{"formula": "Ti2V2CN", "sg": "C2/m, #12", "case": "(100)-oriented surface, 3.4 Å thick", "xc": "DFT (PBEsol)", "density of states N(E) averaged over approximately E_F ± 0.2 eV [states/eV per atom]": 1.200}
{"formula": "zinc tin antimonide (ZnSnSb2)", "sg": "R3m, #160", "case": "(11-20)-oriented surface, 6.7 Å thick", "xc": "DFT-LDA", "density of states N(E) averaged over approximately E_F ± 0.2 eV [states/eV per atom]": 0.518}
{"formula": "TiSnS4", "sg": "C2/m, #12", "case": "isolated sheet, 1 layer thick", "xc": "DFT-LDA", "density of states N(E) averaged over approximately E_F ± 0.2 eV [states/eV per atom]": 0.163}
{"formula": "WMoSi4", "sg": "Cmmm", "case": "(100) surface, 9.0 Å film", "xc": "DFT-LDA", "density of states N(E) averaged over approximately E_F ± 0.2 eV [states/eV per atom]": 0.455}
{"formula": "niobium(IV) carbide (NbC)", "sg": "P6_3/mmc, #194", "case": "(0001)-oriented surface, 8.9 Å thick", "xc": "DFT (PBE)", "density of states N(E) averaged over approximately E_F ± 0.2 eV [states/eV per atom]": 0.415}
{"formula": "dihafnium sulfide (Hf2S)", "sg": "P6_3/mmc, #194", "xc": "DFT (PBEsol)", "density of states N(E) averaged over approximately E_F ± 0.2 eV [states/eV per atom]": 0.400}
{"formula": "Ni3Al4", "sg": "C2/m, #12", "case": "(110)-oriented surface, 3.6 Å thick", "xc": "DFT (PBE)", "density of states N(E) averaged over approximately E_F ± 0.2 eV [states/eV per atom]": 0.638}
{"formula": "zinc-blende NbN", "sg": "F-43m", "case": "(110) surface, 8.4 Å film", "xc": "r2SCAN meta-GGA", "density of states N(E) averaged over approximately E_F ± 0.2 eV [states/eV per atom]": 0.589}
{"formula": "fluorite-type LuH2", "sg": "Fm-3m", "case": "(110) surface, 8.8 Å film", "xc": "DFT (PBEsol)", "density of states N(E) averaged over approximately E_F ± 0.2 eV [states/eV per atom]": 0.226}
{"formula": "B19 TiPt", "case": "(100)-oriented surface, 9.1 Å thick", "xc": "DFT (PBEsol)", "remark": "doubtful: the cells may differ in a second way, such as a distortion that only some of them made, so their differences needn't come from the stated change", "density of states N(E) averaged over approximately E_F ± 0.2 eV [states/eV per atom]": 1.218}
{"formula": "Na2CoRuO4", "sg": "C2/m, #12", "case": "(010)-oriented surface, 7.6 Å thick", "xc": "r2SCAN meta-GGA", "density of states N(E) averaged over approximately E_F ± 0.2 eV [states/eV per atom]": 0.192, "spin polarization ratio near the Fermi energy [%]": -24.61, "maximum spin magnetic moment on a single atom [μB]": 2.532}
{"formula": "Hf4NbC3N2", "sg": "Imm2", "case": "(010) surface, 4.5 Å film", "xc": "DFT (PBEsol)", "remark": "doubtful", "density of states N(E) averaged over approximately E_F ± 0.2 eV [states/eV per atom]": 0.231}
{"formula": "PbGe", "sg": "P3m1, #156", "case": "(11-20)-oriented surface, 7.8 Å thick", "xc": "AM05", "density of states N(E) averaged over approximately E_F ± 0.2 eV [states/eV per atom]": 0.411}
{"formula": "PtPdSi2", "sg": "Pmn2_1, #31", "case": "(100)-oriented surface, 3.6 Å thick", "xc": "DFT (PBE)", "density of states N(E) averaged over approximately E_F ± 0.2 eV [states/eV per atom]": 0.627}
{"formula": "NiCu", "sg": "P-6m2", "xc": "DFT (PBEsol)", "remark": "doubtful", "density of states N(E) averaged over approximately E_F ± 0.2 eV [states/eV per atom]": 0.835}
{"formula": "Nb2Mo3", "sg": "C2/m, #12", "case": "(100)-oriented surface, 13.0 Å thick", "xc": "DFT-LDA", "density of states N(E) averaged over approximately E_F ± 0.2 eV [states/eV per atom]": 0.749}
{"formula": "Cd3In", "sg": "R-3m, #166", "case": "(10-10)-oriented surface, 4.8 Å thick", "xc": "DFT (PBE)", "density of states N(E) averaged over approximately E_F ± 0.2 eV [states/eV per atom]": 0.415}
{"formula": "CoAl3", "sg": "P4/mmm", "case": "(110) surface, 3.9 Å film", "xc": "DFT (PBE)", "remark": "doubtful", "density of states N(E) averaged over approximately E_F ± 0.2 eV [states/eV per atom]": 0.971}
{"formula": "MnFePdNi", "sg": "Pmm2, #25", "xc": "DFT-LDA", "density of states N(E) averaged over approximately E_F ± 0.2 eV [states/eV per atom]": 0.978, "avg. Fermi velocity v_F [10⁵ m/s]": 2.819, "spin polarization ratio near the Fermi energy [%]": -36.56, "maximum spin magnetic moment on a single atom [μB]": 3.171}
{"formula": "TiNiGeV", "sg": "Pmn2_1, #31", "case": "(100)-oriented surface, 4.2 Å thick", "xc": "optB88-vdW", "density of states N(E) averaged over approximately E_F ± 0.2 eV [states/eV per atom]": 1.234}
{"formula": "TaIrSi", "sg": "Pnma, #62", "case": "(010)-oriented surface, 5.7 Å thick", "xc": "DFT (PBE)", "density of states N(E) averaged over approximately E_F ± 0.2 eV [states/eV per atom]": 0.671}
{"formula": "MnNiTe2", "sg": "R-3m", "case": "(11-20) surface, 3.8 Å film", "xc": "AM05", "remark": "doubtful", "density of states N(E) averaged over approximately E_F ± 0.2 eV [states/eV per atom]": 0.793, "spin polarization ratio near the Fermi energy [%]": 81.63, "maximum spin magnetic moment on a single atom [μB]": 4.006}
{"formula": "MgPb", "sg": "C2/m, #12", "xc": "DFT (PBE)", "density of states N(E) averaged over approximately E_F ± 0.2 eV [states/eV per atom]": 0.448, "avg. Fermi velocity v_F [10⁵ m/s]": 9.189}
{"formula": "PtNiGeSi", "sg": "P4mm, #99", "case": "(110)-oriented surface, 7.1 Å thick", "xc": "DFT-LDA", "density of states N(E) averaged over approximately E_F ± 0.2 eV [states/eV per atom]": 0.359}